Calculated properties

Task: estimate the harmonic transition-state theory on optB88-vdW//rev-vdW-DF2 result for the reaction Mo(PhEt)2* → Mo(cyclo[C(CHCH3)CHCHCHCHCH])(PhEt)* + H* on Mo(110) precovered with 1.1 PhEt per nm² (1.75 nm² cell, PhEt: ethylbenzene) (remark: the same calculation in rev-vdW-DF2 missed its lab check on clean surfaces' barriers; any barrier to entering the layer is left out; may be too fast, as any rise to the separated fragments isn't counted).
Answer: log10 of the reactive sticking probability at 300 °C, assuming no blocking by the layer 0.0